DFT results

[DFT-PBEsol] Ag3Ni4W (I4/mmm) (remark: without LO-TO splitting): highest optical phonon frequency at Γ = 250 1/cm
[HSEsol] ZnGeO3 (R32): calculated energy gap = 3.83 eV
[MACE-MPA-0 (machine-learned potential)] NbPbO3 (Pm-3m): arithmetic mean of the Voigt and Reuss shear moduli = 46.56 GPa, E_Hill = 128.3 GPa, elastic constant C11 = 269.1 GPa, elastic constant C12 = 129.0 GPa, elastic constant C44 = 35.23 GPa, ν (Hill average) = 0.378
[HSE12] ordered Sr0.5Ca0.5B2C2 (P4/nbm): calculated energy gap = 1.15 eV
[DFT (r2SCAN)] Cu9In2Ge (P4/mmm), +1% biaxial strain in the (110) plane: calculated energy gap = 0.00 eV
[MACE-MPA-0 (machine-learned potential)] Ga3Co4Fe (Pmmm): arithmetic mean of the Voigt and Reuss shear moduli = 84.95 GPa, E_Hill = 220.6 GPa, ν (Hill average) = 0.298, longitudinal wave speed cL in a polycrystal = 5.824 km s⁻¹, polycrystalline transverse sound velocity = 3.122 km s⁻¹, Debye temperature (elastic) = 454.4 K
[PET-MAD-S 1.6 (machine-learned potential)] WLi2F6 (P-31m), ordering with P-31m symmetry, 33% of pairs unlike: maximum phonon frequency at Γ (simulation cell) = 559.7 1/cm, energy difference ΔE with respect to the P-31m arrangement having 67% dissimilar-atom pairs = 526.4 meV per atom
[TASK] Rb2AuNiF6 (Fm-3m): electronic DOS in a window of about ±0.2 eV centered on the Fermi energy = 0.162 states/eV per atom, electron spin polarization in an energy window around EF = 99.95 %, largest local magnetic moment (spin contribution) = 1.495 μ_B
[DFT-PBEsol] Mn2YB2 (I4/mmm): enthalpy of formation = -0.41 eV atom⁻¹
[r2SCAN+D4] C4H6O2Te2 (P-1): lowest zone-center optical phonon frequency (negative if imaginary) = 36.68 1/cm, mean electronic dielectric constant ε∞ = 4.098, n_avg (long-wavelength limit, mean over directions) = 2.024
[PBEsol+DMFT] TaMn2Ga (P4/mmm), +2.4% biaxial strain in the (001) plane: calculated energy gap = 0.00 eV
[WC] Ga2ZnAg2S5 (Cm), (001) biaxial strain, ε = -1%: direction-averaged hole mass mh (harmonic mean) = 0.758 m_0
[HSE06+D3] AlInS3 (R3m), on the lattice of AlInSe3 (remark: doubtful: two programs disagree under rev-vdW-DF2): calculated energy gap = 2.38 eV
[OFR2] ordered In0.5Ga0.5As (Pmm2): electronic DOS in a window of about ±0.2 eV centered on the Fermi energy = 0.370 states/eV per atom
[SCAN] MnRbSb (P4/nmm): average electron effective mass = 0.21 m_0
[r2SCAN+D3(BJ)] C7H4Br2O (P21/m): direction-averaged hole mass mh (harmonic mean) = 1.281 m_0
[DFT-PBEsol] Y6Sc2O (Fm-3m) (remark: without LO-TO splitting): highest optical phonon frequency at Γ = 344 1/cm
[DFT (r2SCAN)] Zn4Mg2Se5Te (Cm), (100) biaxial strain, ε = -1%: average electron effective mass = 0.15 m_0
[DFT (LDA)] Ru5PdGe3 (Amm2): electronic DOS in a window of about ±0.2 eV centered on the Fermi energy = 0.926 states/eV per atom
[PET-OMAD-S (machine-learned potential)] AlBPSb (Pm), (001) biaxial strain, ε = -1%: volume = 18.6 Å3/atom
[hybrid DFT (HSE06)] Mg3Al2S6 (R3): enthalpy of formation = -1.37 eV atom⁻¹
[PET-MAD-S 1.6 (machine-learned potential)] Ge3Pb4C3 (R3m): enthalpy of formation = 0.73 eV atom⁻¹
[DFT-PBEsol] Mn2BaNP (Cmcm) (remark: not the ground state): enthalpy of formation = -0.55 eV atom⁻¹
[MGGAC] SnCoNi2 (F-43m): electronic DOS in a window of about ±0.2 eV centered on the Fermi energy = 0.698 states/eV per atom, ⟨vF⟩ = 4.880 10⁵ m/s, electron spin polarization in an energy window around EF = -43.26 %, largest local magnetic moment (spin contribution) = 1.707 μ_B
[GW (G0W0 from r2SCAN)] C2H12B2N2 (P21/c): calculated energy gap = 9.21 eV
[hybrid DFT (HSE06)] ordered In0.8Al0.2As (Cm), (100) biaxial strain, ε = -0.75%: calculated energy gap = 0.87 eV
[PBEsol+DMFT] Mn2Ag2AsS6 (C2) (remark: doubtful: the cells may differ in a second way, such as a distortion that only some of them made, so their differences needn't come from the stated change): largest lasting magnetic moment of any d shell in the paramagnetic regime = 2.997 μ_B, largest instantaneous d-shell magnetic moment = 3.275 μ_B
[DFT (LDA)] K2AlInSb2 (Cm): enthalpy of formation = -0.37 eV atom⁻¹
[M06-SX] Mg2SnZnO4 (P2/m): calculated energy gap = 1.46 eV
[rMS-RPBEl] NiCuDyGe2 (I-4m2): total magnetic moment per atom = 0.96 μ_B/atom
[N12] InTa2Se2S2 (Imm2): electronic DOS in a window of about ±0.4 eV centered on the Fermi energy = 0.432 states/eV per atom
[HSE12s] ordered EuZnGe0.5Sn0.5 (P-6m2) (remark: doubtful: it relaxed to a cell whose proportions differ from the given one's by over 8%): total magnetic moment per atom = 2.34 μ_B/atom